DFT results

* Rb<sub>2</sub>NiFeO<sub>4</sub> (C2): r2SCAN+U total magnetic moment per atom 0.00 μ_B/atom